{"compound": "amorphous In-Ga-Zn oxide (In:Ga:Zn = 2:1:1)", "system": "O atom (neighbours Ga at 1.84 Å (which has 4 O), Zn at 1.92 Å (4 O), In at 2.17 Å (6 O), In at 2.59 Å (5 O); 2.63 Å from the defect) at an O vacancy (charge 0; the missing O was bonded to 2 In and 1 Ga; nearest metals In at 1.6 Å, In at 1.8 Å, In at 2.7 Å, Ga at 2.8 Å and Ga at 3.4 Å), 1 eV broadening, energy scale calibrated to ZnO's measured peak", "method": "r2SCAN with half a core hole", "remark": "not checked against measurements; a learned potential made the glass", "O K-edge XANES peak height (absolute cross section, peak 1 of 4) [Mb]": 0.94, "σ_peak (O K-edge, 2nd of 4 peaks) [Mb]": 1.13, "O K-edge XANES intensity at the top of peak 3 of 4 (as a cross section) [Mb]": 0.63, "absolute height of the 4th of 4 oxygen K-edge XAS peaks [Mb]": 0.45}
{"compound": "In-Zn-O in the amorphous phase (In:Zn at. ratio 1:1)", "system": "O atom (neighbours Zn at 1.91 Å (which has 5 O), In at 2.16 Å (6 O), In at 2.21 Å (6 O), In at 2.26 Å (6 O)), defect-free, quenched sample 4, 1 eV broadening, energy scale calibrated to ZnO's measured peak", "method": "r2SCAN with half a core hole", "remark": "not checked against measurements; a learned potential made the glass", "O K-edge XANES peak height (absolute cross section, peak 1 of 2) [Mb]": 0.94, "σ_peak (O K-edge, 2nd of 2 peaks) [Mb]": 0.85}
{"compound": "a-InGaZnO4 model prepared by cooling at 270 K/ps", "system": "O atom (neighbours Ga at 1.81 Å (which has 4 O), In at 2.07 Å (6 O), In at 2.26 Å (6 O)), defect-free, quenched sample 1, 1 eV broadening, energy scale calibrated to ZnO's measured peak", "method": "r2SCAN with half a core hole", "remark": "not checked against measurements; a learned potential made the glass", "O K-edge XANES peak height (absolute cross section, peak 1 of 3) [Mb]": 0.97, "σ_peak (O K-edge, 2nd of 3 peaks) [Mb]": 0.86, "O K-edge XANES intensity at the top of peak 3 of 3 (as a cross section) [Mb]": 0.82}
{"compound": "amorphous In2O3 (a-In2O3)", "system": "O atom (of a hydroxyl; neighbours In at 2.18 Å (which has 6 O), In at 2.23 Å (5 O), In at 2.36 Å (6 O); H at 0.984 Å; 0.98 Å from the defect) at interstitial H (charge +1; as a hydroxyl; nearest metals In at 2.5 Å, In at 2.6 Å, In at 2.9 Å, In at 3.1 Å and In at 3.3 Å), 1 eV broadening, energy scale calibrated to ZnO's measured peak", "method": "r2SCAN with a full core hole", "remark": "not checked against measurements; a learned potential made the glass; the structure isn't a minimum in HSE06", "O K-edge XANES peak height (absolute cross section, peak 1 of 2) [Mb]": 1.18, "σ_peak (O K-edge, 2nd of 2 peaks) [Mb]": 1.20}
{"compound": "amorphous InGaZnO_x (In/Ga/Zn molar ratio 5/1/6)", "system": "O atom (of a hydroxyl; neighbours In at 2.15 Å (which has 5 O), In at 2.20 Å (6 O), Zn at 2.27 Å (5 O); H at 0.973 Å; 0.97 Å from the defect) at interstitial H (charge +1; as a hydroxyl; nearest metals Zn at 2.3 Å, In at 2.4 Å, In at 2.5 Å, Zn at 2.6 Å and In at 3.0 Å), 1 eV broadening, energy scale calibrated to ZnO's measured peak", "method": "r2SCAN with a full core hole", "remark": "not checked against measurements; a learned potential made the glass", "O K-edge XANES peak height (absolute cross section, peak 1 of 2) [Mb]": 1.47, "σ_peak (O K-edge, 2nd of 2 peaks) [Mb]": 0.93}
{"compound": "amorphous In-Ga-Zn oxide (In:Ga:Zn = 1:1:4)", "system": "O atom (neighbours Ga at 1.84 Å (which has 4 O), Zn at 1.91 Å (4 O), Zn at 1.94 Å (4 O)), defect-free, quenched sample 4, 1 eV broadening, energy scale calibrated to ZnO's measured peak", "method": "r2SCAN with half a core hole", "remark": "not checked against measurements; a learned potential made the glass", "O K-edge XANES peak height (absolute cross section, peak 1 of 2) [Mb]": 1.46, "σ_peak (O K-edge, 2nd of 2 peaks) [Mb]": 0.54}
{"compound": "amorphous In-Ga-Zn oxide (In:Ga:Zn = 2:1:2)", "system": "O atom (neighbours Zn at 2.00 Å (which has 4 O), Zn at 2.02 Å (4 O), In at 2.18 Å (5 O), In at 2.25 Å (6 O); 2.7 Å from the defect) at an O vacancy (charge 0; the missing O was bonded to 2 Ga and 1 Zn; nearest metals Ga at 1.4 Å, Ga at 1.7 Å, Zn at 2.0 Å, Zn at 3.0 Å and In at 3.2 Å), 1 eV broadening, energy scale calibrated to ZnO's measured peak", "method": "r2SCAN with half a core hole", "remark": "not checked against measurements; a learned potential made the glass", "O K-edge XANES peak height (absolute cross section, peak 1 of 3) [Mb]": 1.06, "σ_peak (O K-edge, 2nd of 3 peaks) [Mb]": 1.02, "O K-edge XANES intensity at the top of peak 3 of 3 (as a cross section) [Mb]": 0.39}
{"compound": "amorphous InGaZnO_x (In/Ga/Zn molar ratio 1/3/2)", "system": "O atom (neighbours Ga at 1.88 Å (which has 4 O), Ga at 1.91 Å (4 O), Ga at 2.10 Å (5 O), Zn at 2.13 Å (5 O)), defect-free, quenched sample 4, 1 eV broadening, energy scale calibrated to ZnO's measured peak", "method": "r2SCAN with a full core hole", "remark": "not checked against measurements; a learned potential made the glass", "O K-edge XANES peak height (absolute cross section, peak 1 of 2) [Mb]": 1.22, "σ_peak (O K-edge, 2nd of 2 peaks) [Mb]": 1.13}
{"compound": "In-Ga-O in the amorphous phase (In:Ga at. ratio 1:1)", "system": "O atom (neighbours Ga at 1.80 Å (which has 4 O), Ga at 1.96 Å (5 O), In at 2.05 Å (7 O)), defect-free, quenched sample 1, 1 eV broadening, energy scale calibrated to ZnO's measured peak", "method": "r2SCAN with half a core hole", "remark": "not checked against measurements; a learned potential made the glass", "O K-edge XANES peak height (absolute cross section, peak 1 of 4) [Mb]": 1.03, "σ_peak (O K-edge, 2nd of 4 peaks) [Mb]": 0.77, "O K-edge XANES intensity at the top of peak 3 of 4 (as a cross section) [Mb]": 1.04, "absolute height of the 4th of 4 oxygen K-edge XAS peaks [Mb]": 0.56}
{"compound": "amorphous InGaZnO_x (In/Ga/Zn molar ratio 4/2/3)", "system": "O atom (neighbours Zn at 2.00 Å (which has 4 O), In at 2.09 Å (5 O), In at 2.20 Å (5 O), In at 2.45 Å (6 O); 2.23 Å from the defect) at an O vacancy (charge +2; the missing O was bonded to 2 In, 1 Ga and 1 Zn; nearest metals Zn at 2.0 Å, In at 2.3 Å, In at 2.4 Å, Ga at 2.5 Å and Ga at 2.7 Å), 1 eV broadening, energy scale calibrated to ZnO's measured peak", "method": "r2SCAN with a full core hole", "remark": "not checked against measurements; a learned potential made the glass", "O K-edge XANES peak height (absolute cross section, peak 1 of 3) [Mb]": 1.06, "σ_peak (O K-edge, 2nd of 3 peaks) [Mb]": 0.78, "O K-edge XANES intensity at the top of peak 3 of 3 (as a cross section) [Mb]": 0.37}
{"compound": "amorphous InGaZnO_x (In/Ga/Zn molar ratio 1/3/6)", "system": "O atom (neighbours Ga at 1.92 Å (which has 5 O), Zn at 1.96 Å (4 O), Zn at 1.97 Å (5 O), Zn at 2.09 Å (5 O)), defect-free, quenched sample 2, 1 eV broadening, energy scale calibrated to ZnO's measured peak", "method": "r2SCAN with half a core hole", "remark": "not checked against measurements; a learned potential made the glass", "O K-edge XANES peak height (absolute cross section, peak 1 of 3) [Mb]": 0.79, "σ_peak (O K-edge, 2nd of 3 peaks) [Mb]": 1.16, "O K-edge XANES intensity at the top of peak 3 of 3 (as a cross section) [Mb]": 0.67}
{"compound": "amorphous In-Ga oxide (In:Ga = 3:1)", "system": "O atom (neighbours Ga at 1.82 Å (which has 4 O), In at 2.08 Å (5 O), In at 2.13 Å (5 O)), defect-free, quenched sample 3, 1 eV broadening, energy scale calibrated to ZnO's measured peak", "method": "LAK with a full core hole on r2SCAN geometries", "remark": "not checked against measurements; a learned potential made the glass", "O K-edge XANES peak height (absolute cross section, peak 1 of 2) [Mb]": 0.91, "σ_peak (O K-edge, 2nd of 2 peaks) [Mb]": 0.72}